Q: What does r2SCAN give for the (1 1 1) surface of Sr₆Mg₂N (strontium magnesium nitride) in Fm-3m (top layer Mg, then 3 Sr)?
A: The work function is 3.21 eV.

Q: What does r2SCAN give for the (0001) surface of LaCo₄B (lanthanum cobalt boride) in P6/mmm (top layer 3 Co, then LaB₂)?
A: The work function is 4.47 eV.

Task: estimate the r2SCAN result for the (2 0 -1) surface of Mn-Ir compound MnIr₂ in Cm (top layer Mn₂Ir, then 3 Ir).
Answer: work function 4.96 eV

Q: What does r2SCAN give for the (100) surface of cubic perovskite SrNbO3 in Pm-3m (ending in NbO2 over SrO)?
A: The work function is 1.98 eV.

Q: What does r2SCAN give for the (1 0 3) surface of TbCo₂B₂ (terbium cobalt boride) in I4/mmm (top layer Co, then TbB₂)?
A: The work function is 3.92 eV.

Q: What does r2SCAN give for the (0 0 1) surface of Sr-Au-Al compound SrAu₂Al₂ in P4/nmm (top layer Al, then 2 Au)?
A: The work function is 4.25 eV.

Task: estimate the r2SCAN result for the (0 0 1) surface of NiSnTe (nickel tin telluride) in Pmn2₁ (top layer a half-occupied layer of Ni, then Sn).
Answer: work function 4.46 eV

Q: What does r2SCAN give for the (103) surface of Y4In2O in I4/mmm (ending in YO over In)?
A: The work function is 3.06 eV.

Q: What does r2SCAN give for the (0 0 1) surface of SrRh₂Ge₂ (strontium rhodium germanide) in I4/mmm (top layer a half-occupied layer of Sr, then Ge)?
A: The work function is 1.61 eV.

Task: estimate the r2SCAN result for the (10-11) surface of Sr14Al8Ge3 in R-3 (ending in half a plane of Sr over Al).
Answer: work function 2.82 eV

Q: What does r2SCAN give for the (11-1) surface of Pr2AlGe6 in C2/m (ending in half a plane of Ge over Al)?
A: The work function is 4.12 eV.

Task: estimate the r2SCAN result for the (1 1 1) surface of V-W-Mo compound VWMo₂ in Fm-3m (top layer a half-occupied layer of V, then Mo).
Answer: work function 3.95 eV

Task: estimate the r2SCAN result for the (0 0 1) surface of ZnTi₆N₄ (zinc titanium nitride) in Cmcm (top layer Ti, then N).
Answer: work function 3.48 eV

Q: What does r2SCAN give for a (1 1 1)-oriented L21 ScPd₂Ga surface (top layer Sc, then Pd)?
A: The work function is 2.74 eV.

Q: What does r²SCAN+rVV10 give for a (0 0 1)-oriented Hg₃SeS₂ surface in Cc (top layer SeS₂, then 3 Hg)?
A: The work function is 6.67 eV.

Task: estimate the r2SCAN result for the (10-11) surface of Th-Fe compound ThFe₅ in P6/mmm (top layer a half-occupied layer of Fe, then Fe and Fe).
Answer: work function 3.84 eV

Task: estimate the r2SCAN result for the (0 1 1) surface of Mn-Co-Sn compound Mn₂CoSn in Imm2 (top layer a half-occupied layer of Mn, then Sn).
Answer: work function 4.14 eV

Q: What does r2SCAN give for the (101) surface of LaCo2Ge2 in I4/mmm (ending in half a plane of La over Co)?
A: The work function is 2.88 eV.

Task: estimate the r2SCAN result for a (1 0 0)-oriented C15 LaMg₂ surface (top layer 2 Mg, then La).
Answer: work function 3.45 eV

Q: What does r2SCAN give for the (100) surface of Ni2Pt3Zn in P4/mmm (ending in half a plane of Pt over Ni2Zn)?
A: The work function is 4.53 eV.

Task: estimate the r2SCAN result for the (11-20) surface of Ca₃TaO₆ (calcium tantalum oxide) in R-3 (top layer O, then Ca).
Answer: work function 5.54 eV

Task: estimate the r2SCAN result for the (001) surface of LaAuAl3 in I4mm (ending in half a plane of La over Au).
Answer: work function 2.23 eV

Task: estimate the r2SCAN result for the (1 1 1) surface of Cr-Ir compound CrIr₃ in Pm-3m (top layer CrIr₃, then CrIr₃).
Answer: work function 5.15 eV

Q: What does r2SCAN give for the (1 0 0) surface of Hf-Fe-Al compound HfFe₄Al₈ in I4/mmm (top layer HfAl₄, then Al)?
A: The work function is 4.48 eV.